Simulation summary

| compound | space group | case | method | remark | result |
|---|---|---|---|---|---|
| gas-phase reaction SiCl(CH3)3 + SiF(OSiH3)3 → SiF(CH3)3 + SiCl(OSiH3)3 | - | second reactant: a molecular model of a fluoride; surface modeled: silica | ωB97M-V//ωB97X-D3(BJ) | not checked against measurements | 298 K activation enthalpy for the singlet channel measured from the separated-reactant asymptote 142.1 kJ/mol |
| bare monoclinic HfO2(001) | - | ordered monolayer of the carboxylic acid C12H24O2 (R-COOH → RCOO* + H*, R = undecyl, H* on a surface anion) | BEEF-vdW on rev-vdW-DF2 geometries | not checked against measurements; a small difference, which magnifies errors; at one density or more, includes a rearrangement of the surface | energy change per molecule added on taking the packing density from 2.53 to 3.79 per nm² (negative if energy is released) -1.9 eV |
| Ir(CH2CHCH2)(CH2CHCH)/IrSi(011), Si-terminated, axes b < a < c | - | - | optB88-vdW//rev-vdW-DF2 | the same calculation in rev-vdW-DF2 missed its lab check | formation energy relative to Ir(s), CH4(g) and H2(g) 5.22 eV |
| amorphous Ta2O5 surface with an OH density of 4.7 nm⁻² | - | pyridine adsorbed, 1.27 nm² periodic slab model | transition-state theory on r²SCAN+rVV10 | not checked against measurements; one patch of a glass that a learned potential made; the slab has a lower form | Arrhenius desorption activation energy of the intact molecule at 250 °C 1.32 eV; log10(ν_des / s⁻¹) for desorption of the intact molecule at 250 °C 17.0; log10(k_des/s⁻¹) for molecular desorption at 150 °C 1.3; log10(k_des/s⁻¹) for molecular desorption at 250 °C 4.4; log10(k_des/s⁻¹) for molecular desorption at 350 °C 6.4; log10(k_des/s⁻¹) for molecular desorption at 450 °C 7.8 |
| the reaction MoO2Br2(g) + 3/8 (CH3)2NNH2(g) → Mo(s) + 3/4 CO2(g) + 3/8 N2(g) + 2 HBr(g) + 1/2 H2O(g) | - | - | RPBE//rev-vdW-DF2 | this method missed its lab check, putting depositions too far uphill | electronic energy of reaction 1.53 eV; ΔrG at 200 °C, pi = 1 bar for every gas -0.10 eV; ΔrG at 300 °C, pi = 1 bar for every gas -0.40 eV; ΔrG at 400 °C, pi = 1 bar for every gas -0.69 eV |
| nickel disilicide | Fm-3m | freestanding 1.26-nm-thick (100)-oriented thin film, 9-atomic-layer slab with two Si-terminated surfaces | PBEsol on rescaled r²SCAN geometries | not checked against measurements | energy per atom relative to the bulk crystal at 0 K (excess atoms referenced to diamond-structure Si) 0.191 eV per atom; excess energy per unit nominal surface area at 0 K with diamond-structure silicon as the reference for surplus atoms 1.47 J/m^2 |
| amorphous InGaZnO4 (cooled at 3 K/ps) | - | O atom (bonded to 2 Ga and 1 Zn; 2.33 Å from the defect) at an O vacancy holding one H (charge +1; as H on metal; the missing O was bonded to 2 Ga and 1 Zn; nearest metals Ga at 1.8 Å, Ga at 2.0 Å, Zn at 2.7 Å, Zn at 2.9 Å and Zn at 3.2 Å) | r²SCAN | not checked against measurements; a learned potential made the glass; without the cell's charged background, about 0.2 eV higher per unit of positive charge; with the core hole its sign may differ | initial-state O 1s core-level binding energy shift relative to the O average in the defect-free film 0.41 eV; initial-state O 1s core-level binding energy shift relative to the same atom in the defect-free structure -0.03 eV |
| 4H-carborundum | - | Cu dopant on a C site, lattice site of multiplicity 2 and Wyckoff letter a, bonded to 4 Si, bond lengths averaging 1.89 Å | r²SCAN with HSE06 band edges | less sure for a partly filled d or f shell; an unsure finite-size correction; a charge may not be stable; the host's gap may be too narrow; this method missed its lab check | triple donor level (3+/2+) above Ev 1.22 eV; triple donor level (3+/2+) below Ec 1.92 eV |
| gas-phase dissociation BMe(OMe)⁻ → BMe + OCH3⁻ | - | - | ωB97M-V//ωB97X-D3(BJ) | not checked against measurements | dissociation energy at 0 K 3.28 eV |
| MoF4 adsorbed on the Si-terminated Mo3Si(110) surface | - | - | optB88-vdW//rev-vdW-DF2 | the same calculation in rev-vdW-DF2 missed its lab check; a bond is so stretched that an adsorbate may be little more than its pieces | chemisorption or physisorption energy (negative if bound) -3.36 eV; formation energy relative to Mo(s), HF(g) and H2(g) -3.39 eV |
| TiP-type zirconium monoarsenide | - | r2SCAN lattice parameters and atomic positions | HSE06 + Boltzmann transport with a constant mean free path | the same calculation in r2SCAN missed its lab check | Hall carrier concentration nH at 295 K (from the magnitude of the mean RH) 0.537 ×10²² cm⁻³; μH(295 K) per nm of mean free path 4.10 cm²/Vs |
| polar Pca2₁ ZrO2 containing Sc on 6.25% of cation sites together with compensating O-site vacancies on 1.56% of O sites | - | (111)-oriented film at +3% epitaxial strain, biaxial, one Zr30Sc2O63 special quasirandom structure, uniform switching through the t-phase | r²SCAN | not checked against measurements; the polar phase is strongly distorted; probably an upper bound; the tetragonal structure is distorted | switching barrier Eb 15.7 meV per formula unit |